DFT-PBEsol run on Au2CrPd9 [P4/mmm], In incorporated on the Au sublattice, 1 in 4 (remark: not the ground state; doubtful) finished: substitution energy = -1.57 eV
DFT-r2SCAN run on Ag5O6Pb2 [P-31m], Fe incorporated on the Ag sublattice (3-fold site), 1 in 10 finished: substitution energy = -1.77 eV
DFT-HSE06 run on Ag3AlCa2Sn4 [C222], Ge incorporated on the Sn sublattice (site 3 of 3), 1 in 12 finished: substitution energy = -0.02 eV
PET-MAD-S 1.6 (machine-learned potential) run on In8Mg [I4/mmm], Cu incorporated on the Mg sublattice, 1 in 4 (remark: doubtful: it relaxed to a cell whose proportions differ from the given one's by over 8%) finished: substitution energy = 1.00 eV
DFT (LDA) run on Cd2Mg2S5Zn [Cm], Ag incorporated on the Zn sublattice, 1 in 5 (remark: doubtful: it includes the strain energy of another functional's geometry) finished: substitution energy = 2.43 eV
DFT-HSE06 run on AgCu2In8Ni [C222], Cd incorporated on the Cu sublattice (next to 8 In and 2 Ni), 1 in 6 (remark: doubtful: it includes the strain energy of another functional's geometry) finished: substitution energy = 0.52 eV
r2SCAN+D4 run on AlIn3Sb4 [R3m], Si incorporated on the Sb sublattice (site 4 of 4), 1 in 16 finished: substitution energy = 1.18 eV
MACE-MPA-0 (machine-learned potential) run on potassium niobate [Pm], La incorporated on the Nb sublattice, 1 in 6 finished: substitution energy = 1.98 eV
SevenNet-0 (machine-learned potential) run on calcium silicon nitride [Pna2_1], As incorporated on the N sublattice (site 2 of 2), 1 in 16 finished: substitution energy = 3.34 eV
DFT-HSE06 run on α-cadmium diphosphide, Ni incorporated on the P sublattice (site 2 of 2), 1 in 16 (remark: doubtful: it includes the strain energy of another functional's geometry) finished: substitution energy = 2.01 eV
r2SCAN+SOC run on Au2Cu [I4/mmm], Hg substituting for Au, 1 in 18 (remark: doubtful: it includes the strain energy of another functional's geometry) finished: substitution energy = 0.25 eV
DFT-HSE06 run on La2PdSi3 [Fmmm], Ca incorporated on the La sublattice (next to 4 Pd and 8 Si), 1 in 8 finished: substitution energy = 0.84 eV
vdW-DF3-opt2 run on Al9Ca2La [R-3m], Ba incorporated on the La sublattice, 1 in 4 (remark: doubtful: it includes the strain energy of another functional's geometry) finished: substitution energy = 0.82 eV
r2SCAN+rVV10 run on Ni2PTe2 [P6_3/mmc], Al incorporated on the Ni sublattice, 1 in 12 (remark: doubtful) finished: substitution energy = -0.17 eV
mBEEF run on beta-diniobium carbide, W incorporated on the Nb sublattice, 1 in 18 (remark: doubtful: it includes the strain energy of another functional's geometry) finished: substitution energy = 0.56 eV
PET-OMat-S (machine-learned potential) run on Mn2SiTa [Fm-3m], Ge incorporated on the Si sublattice, 1 in 8 finished: substitution energy = 0.75 eV
DFT-PBEsol run on BiGaSr4 [C2/c], In incorporated on the Bi sublattice, 1 in 4 finished: substitution energy = 1.26 eV
DFT (LDA) run on SnSb2Te4 [R-3m], Cd substituting for Sb, 1 in 8 (remark: doubtful: it includes the strain energy of another functional's geometry) finished: substitution energy = -0.19 eV
DFT-PBEsol run on Ge3La8Se5 [R-3m], Cl incorporated on the Se sublattice (site 1 of 3), 1 in 10 finished: substitution energy = 0.33 eV
DFT-PBEsol run on tungsten diarsenide [C2/m], Ru incorporated on the W sublattice, 1 in 12 finished: substitution energy = -0.08 eV
WC run on chalcopyrite magnesium silicon phosphide, Zr incorporated on the Mg sublattice, 1 in 10 (remark: doubtful: it includes the strain energy of another functional's geometry) finished: substitution energy = 1.27 eV
DFT-HSE06 run on Ni2Si2Zr [I4/mmm], Ir incorporated on the Si sublattice, 1 in 10 finished: substitution energy = 2.07 eV
vdW-DF-cx run on wolframite-type magnesium molybdate, Si incorporated on the O sublattice (next to 1 Mg and 2 Mo), 1 in 16 (remark: doubtful: it includes the strain energy of another functional's geometry) finished: substitution energy = 5.21 eV
optB88-vdW run on TiV5Sn2 [P-4m2], Al substituting for Sn, 1 in 8 (remark: doubtful: it includes the strain energy of another functional's geometry) finished: substitution energy = -0.77 eV
DFT-r2SCAN run on rock salt tantalum carbide [Fm-3m], Al incorporated on the Ta sublattice, 1 in 16 (remark: doubtful) finished: substitution energy = 1.74 eV
PET-OMat-S (machine-learned potential) run on HfRh4SiZn2 [P4/mmm], Ga incorporated on the Si sublattice, 1 in 4 finished: substitution energy = 0.09 eV
DFT-PBEsol run on As2CaCu4 [R-3m], Hg incorporated on the Cu sublattice (next to 4 As and 6 Cu), 1 in 16 (remark: doubtful) finished: substitution energy = 1.05 eV
DFT-PBEsol run on MgSr5Zn2 [Fmmm], Zr incorporated on the Sr sublattice (9-fold site), 1 in 20 finished: substitution energy = 1.48 eV
PET-OMat-S (machine-learned potential) run on C40 chromium disilicide, Sn incorporated on the Cr sublattice, 1 in 9 finished: substitution energy = 6.79 eV
r2SCAN+D3(BJ)-ATM run on AuSr2Zn3 [Fmmm], Ga incorporated on the Zn sublattice (site 2 of 2), 1 in 18 finished: substitution energy = -0.47 eV
SevenNet-l3i5 (machine-learned potential) run on MgPb7Se8 [P-1], In incorporated on the Pb sublattice (site 3 of 4), 1 in 14 finished: substitution energy = 0.28 eV
DFT-PBEsol run on Ca2Cu3ZnGa4 [P-4m2], Ge substituting for Ga (site 3 of 3), 1 in 16 finished: substitution energy = -0.36 eV